Computed values

Crystal; Case; Method; Remark; Result
amorphous mixed oxide of indium, gallium and zinc in the atomic proportions 1:3:6; "O atom (neighbours Ga at 1.82 Å (which has 4 O), Ga at 1.83 Å (3 O), Zn at 2.08 Å (4 O); 2.69 Å from the defect) at an O vacancy holding one H (charge +1; as H on metal; the missing O was bonded to 2 Ga and 1 Zn; nearest metals Ga at 1.8 Å, Ga at 1.8 Å, Zn at 2.6 Å, Zn at 3.2 Å and Ga at 3.4 Å)"; LAK on r2SCAN geometries; "such values missed their lab check; a learned potential made the glass"; "¹⁷O C_Q 5.47 MHz; ηQ 0.57"
a-Ga-Zn-O (cation ratio Ga:Zn = 2:1); O atom (bonded to 1 Ga and 2 Zn at 1.80 to 1.95 Å), defect-free, melt-quenched sample 8; r2SCAN with semicore states; "such values missed their lab check; a learned potential made the glass"; ¹⁷O C_Q 4.86 MHz
amorphous mixed oxide of indium, gallium and zinc in the atomic proportions 3:1:1; "O atom (bonded to 3 In; 3.78 Å from the defect) at interstitial H (charge -1; as H on metal; nearest metals In at 1.8 Å, In at 2.3 Å, In at 2.7 Å, In at 3.0 Å and Ga at 3.2 Å)"; HSE06 on r2SCAN geometries; "such values missed their lab check; a learned potential made the glass; usually not the lowest form at this charge"; ¹⁷O C_Q 5.88 MHz
a-Ga-Zn-O (cation ratio Ga:Zn = 5:1); "O atom (bonded to 3 Ga; 2.67 Å from the defect) at an O vacancy with two H 2.7 and 4.2 Å away (charge +2; as one H on metal and a hydroxyl; the missing O was bonded to 3 Ga; the metals nearest to the vacant site are Ga at 2.0 Å, Ga at 2.1 Å, Ga at 2.4 Å, Ga at 2.8 Å and Ga at 3.4 Å)"; HSE06 on r2SCAN geometries; "such values missed their lab check; a learned potential made the glass"; ¹⁷O C_Q 5.50 MHz
a-In-Zn-O (cation ratio In:Zn = 5:1); "O atom (bonded to 2 In and 1 Zn; 3.86 Å from the defect) at interstitial H (charge -1; as a hydroxyl; nearest metals In at 2.4 Å, In at 2.7 Å, In at 2.8 Å, In at 2.8 Å and Zn at 3.2 Å)"; r2SCAN; "such values missed their lab check; a learned potential made the glass; it may ionize in a larger cell; metals trap two of the electrons, and in HSE06 such forms are almost never as stable as charge +1; includes a lasting rearrangement of the glass"; "¹⁷O C_Q 2.31 MHz; ηQ 0.74"
a-In-Zn-O (cation ratio In:Zn = 1:5); "O atom (bonded to 2 In and 2 Zn; 2.97 Å from the defect) at an O vacancy holding two H (charge 0; as two H on metals; the missing O was bonded to 4 Zn; nearest metals Zn at 1.7 Å, Zn at 2.0 Å, Zn at 2.1 Å, Zn at 2.6 Å and In at 3.1 Å)"; LAK on r2SCAN geometries; "such values missed their lab check; a learned potential made the glass"; ¹⁷O C_Q 2.44 MHz
amorphous Ga-Zn oxide (Ga:Zn = 1:2); "O atom (bonded to 1 Ga and 3 Zn; to 1 Ga and 2 Zn without the defect; 2.46 Å from the defect) at interstitial H (charge -1; as H on metal; nearest metals Zn at 1.7 Å, Ga at 1.8 Å, Ga at 2.7 Å, Zn at 2.8 Å and Zn at 3.0 Å)"; HSE06 on r2SCAN geometries; "such values missed their lab check; a learned potential made the glass; usually not the lowest form at this charge; includes a lasting rearrangement of the glass"; ¹⁷O C_Q 2.91 MHz
amorphous In-Ga-Zn oxide (In:Ga:Zn = 10:1:1); "O atom (bonded to 3 In and 1 Ga; to 2 In and 1 Ga without the defect; 3.77 Å from the defect) at interstitial H (charge +1; as a hydroxyl; nearest metals Ga at 2.4 Å, In at 2.6 Å, In at 2.8 Å, In at 2.9 Å and Zn at 3.2 Å)"; r2SCAN; "such values missed their lab check; a learned potential made the glass; includes a lasting rearrangement of the glass"; "¹⁷O C_Q -2.74 MHz; ηQ 0.86"
a-Ga-Zn-O (cation ratio Ga:Zn = 1:1); "O atom (bonded to 2 Ga and 1 Zn; 3.69 Å from the defect) at an O vacancy (charge +2; the missing O was bonded to 2 Ga and 1 Zn; nearest metals Zn at 1.5 Å, Ga at 2.1 Å, Ga at 2.9 Å, Zn at 3.1 Å and Ga at 3.3 Å)"; r2SCAN; "such values missed their lab check; a learned potential made the glass; includes a lasting rearrangement of the glass"; "¹⁷O C_Q 5.12 MHz; ηQ 0.53"
reduced-density amorphous InGaZnO₄ (ρ = 5.24 g cm⁻³); "O atom (bonded to 3 In; to 4 In without the defect; 3.00 Å from the defect) at an O vacancy with one H 3.9 Å away (charge -1; as H on metal; the missing O was bonded to 2 In and 1 Ga; the metals nearest to the vacant site are In at 1.6 Å, In at 2.0 Å, In at 2.9 Å, In at 3.5 Å and Ga at 3.5 Å)"; LAK on r2SCAN geometries; "such values missed their lab check; a learned potential made the glass; metals trap two of the electrons, and in HSE06 such forms are almost never as stable as charge +1"; ¹⁷O C_Q 5.15 MHz
amorphous mixed oxide of indium, gallium and zinc in the atomic proportions 1:4:1; O atom (bonded to 3 Ga at 1.87 to 2.02 Å), defect-free, melt-quenched sample 5; r2SCAN with semicore states; "such values missed their lab check; a learned potential made the glass"; ¹⁷O C_Q 5.07 MHz
amorphous In-Zn oxide (In:Zn = 2:1); "O atom (bonded to 3 In and 1 Zn; 2.99 Å from the defect) at an O vacancy holding one H (charge +1; as H on metal; the missing O was bonded to 3 In; nearest metals In at 2.0 Å, In at 2.3 Å, In at 2.4 Å, In at 3.1 Å and In at 3.2 Å)"; HSE06 on r2SCAN geometries; "such values missed their lab check; a learned potential made the glass; the structure isn't a minimum in HSE06; the sign means little, as η is near 1"; ¹⁷O C_Q 3.70 MHz
amorphous mixed oxide of indium, gallium and zinc in the atomic proportions 1:2:1; "O atom (bonded to 1 In, 1 Ga and 1 Zn; 2.85 Å from the defect) at an O vacancy holding two H (charge +2; as one H on metal and a hydroxyl; the missing O was bonded to 2 In, 1 Ga and 1 Zn; nearest metals Zn at 2.0 Å, In at 2.2 Å, In at 2.3 Å, Ga at 2.5 Å and In at 3.4 Å)"; HSE06 on r2SCAN geometries; "such values missed their lab check; a learned potential made the glass"; ¹⁷O C_Q 5.67 MHz
amorphous In-Ga oxide (In:Ga = 2:1); "O atom (bonded to 3 In and 1 Ga; 2.82 Å from the defect) at an O vacancy holding two H (charge +2; as one H on metal and a hydroxyl; the missing O was bonded to 1 In and 2 Ga; nearest metals Ga at 1.8 Å, Ga at 2.0 Å, In at 2.6 Å, In at 3.3 Å and In at 3.3 Å)"; HSE06 on r2SCAN geometries; "such values missed their lab check; a learned potential made the glass; includes a lasting rearrangement of the glass"; ¹⁷O C_Q -1.59 MHz
amorphous In-Zn oxide (In:Zn = 1:2); "O atom (neighbours Zn at 1.93 Å (which has 4 O), In at 2.06 Å (5 O), In at 2.14 Å (6 O); 3.21 Å from the defect) at an O vacancy holding one H (charge +1; as H on metal; the missing O was bonded to 3 Zn; nearest metals Zn at 1.7 Å, Zn at 1.8 Å, Zn at 2.7 Å, Zn at 2.9 Å and Zn at 3.2 Å)"; LAK on r2SCAN geometries; "such values missed their lab check; a learned potential made the glass"; "¹⁷O C_Q 3.14 MHz; ηQ 0.61"
a-In-Ga-O (cation ratio In:Ga = 3:1); O atom (bonded to 4 In at 2.10 to 2.21 Å), defect-free, melt-quenched sample 8; r2SCAN with semicore states; "such values missed their lab check; a learned potential made the glass"; ¹⁷O C_Q 2.66 MHz